1. pair of neutral Ca and Ti atoms in vacuum, lowest state found, positive when the dipole vector (− to +) points toward Ti: scalar-relativistic r2SCAN permanent dipole moment (PDM) at R = 1.1 Å 0.45 D, permanent dipole moment (PDM) at R = 1.2 Å 0.20 D, permanent dipole moment (PDM) at R = 1.3 Å -0.17 D, permanent dipole moment (PDM) at R = 1.4 Å -0.58 D, permanent dipole moment (PDM) at R = 1.5 Å -0.99 D, permanent dipole moment (PDM) at R = 1.6 Å -1.33 D
2. glassy Al2SiO5, one triplet O2 molecule, guest stationary in the most stable position of one cell, its centre 2.72 Å from the nearest atom of the empty glass, nearest guest–host pair O–Al at 2.67 Å: r2SCAN+rVV10 (remark: a learned potential made the glass; the search can miss sites where the gas takes an electron or reacts) highest harmonic vibrational wavenumber of the guest in the rigid glass 1620 cm^-1, 2nd highest harmonic eigenfrequency of the guest with the glass immobilised 170 cm^-1, 3rd highest harmonic frequency of the guest (host atoms fixed) 110 cm^-1, 4th highest harmonic normal-mode frequency of the gas species with the glass network fixed 100 cm^-1, 5th highest harmonic normal-mode frequency of the gas species with the glass network fixed 70 cm^-1
3. the reaction Al(N(CH3)2)3* + RuF5* → Al(N(CH3)2)3F* + RuF4* on Al-terminated RuAl(100): RPBE//rev-vdW-DF2 (remark: the saddle has no imaginary mode on a rigid slab; further bonds break past the saddle) ETS − EIS, with the reactants adsorbed separately as the initial state 0.42 eV
4. amorphous InGaZnO4, O atom (bonded to 1 In and 3 Zn; 2.42 Å from the defect) at an O vacancy (charge +2; the missing O was bonded to 2 Ga and 1 Zn; nearest metals Ga at 1.6 Å, Zn at 1.9 Å, Zn at 2.5 Å, Ga at 2.8 Å and Zn at 3.1 Å): r2SCAN (remark: such values missed their lab check; a learned potential made the glass; includes a lasting rearrangement of the glass) nuclear quadrupole coupling constant C_Q of ¹⁷O -2.02 MHz, EFG asymmetry parameter η 0.43
5. gas-phase reaction e + GeClI3 → GeI3 + Cl⁺ + 2e: ωB97M-V//ωB97X-D3(BJ) (remark: not checked against measurements) minimum energy thermochemically required for the reaction at 0 K 16.49 eV
6. bare Ru(0001) surface, surface Ru atom (bonded to 9 Ru, and to S of the adsorbate; level with the adsorbate-free surface's top heavy atom) beside reacted H2S (split into S (on Ru) and 2 × H (on Ru)), surface coverage 0.99 nm⁻²: PBEsol ΔSCF on r2SCAN+rVV10 geometries (remark: other products may be lower) Ru 3d5/2 binding energy (referenced to the Fermi level, calibrated to one measured line) 279.76 eV, XPS chemical shift of Ru 3d5/2 from the substrate component -0.23 eV
7. anatase TiO2:Ga,Li (1 Ga replacing Ti, 1 interstitial Li, 8-formula-unit cell), lowest in energy of the arrangements tried, cell shape and volume relaxed: HSE06 on r2SCAN+rVV10 geometries (remark: the same calculation in r2SCAN+rVV10 missed its lab check; these methods wrongly put other TiO2 phases below rutile) total energy with respect to the rutile phase -117.4 meV per formula unit
8. gaseous InCl2(NH3), name: amminedichloroindium: ωB97M-V without VV10//ωB97X-D3(BJ) μ 5.65 D
9. a regular O atom near the interface of amorphous SiO2 on amorphous InGaZnO4, 3.1 Å into the amorphous InGaZnO4 from interface 2, total charge +1, reaction: O-H → H on another O, sought towards the channel's middle: HSE06 (remark: one path at one site in one model; the reactants have a lower arrangement; not checked against measurements) activation barrier in the forward direction 0.11 eV, total-energy change from initial to final state 0.00 eV
10. otherwise H-passivated Si(111) surface, reaction SiH3CH3(g) → SiH3* + CH3* (dissociative adsorption) at two neighbouring top atoms (bare Si and bare Si), 1.15 nm² surface cell: rev-vdW-DF2//r2SCAN+rVV10 (remark: not checked against measurements) E_ads of the unreacted molecule (negative = bound) -0.52 eV, reaction energy relative to the separated reactants -2.58 eV
11. reaction MoOCl4(g) + Si2Cl6(g) → MoO(SiCl3)Cl3(g) + SiCl4(g): ωB97M-V//ωB97X-D3(BJ) transmission coefficient κ (Eckart tunneling, highest TS, 100 °C) 1, transmission coefficient κ (Eckart tunneling, highest TS, 200 °C) 1, transmission coefficient κ (Eckart tunneling, highest TS, 300 °C) 1, transmission coefficient κ (Eckart tunneling, highest TS, 400 °C) 1
12. amorphous In-Ga-Zn oxide (In:Ga:Zn = 3:1:1), In atom (neighbours O at 2.07, 2.16, 2.17 and 2.19 Å; H at 1.85 Å; nearest metal In at 3.13 Å; 1.85 Å from the defect) at an O vacancy holding two H (charge 0; as two H on metals; the missing O was bonded to 3 In; nearest metals In at 2.0 Å, In at 2.2 Å, In at 2.5 Å, Zn at 2.6 Å and In at 3.6 Å): r2SCAN ΔSCF (remark: not checked against measurements; a learned potential made the glass) In 3d core-level shift (CLS) from the mean In binding energy in the pristine film 0.45 eV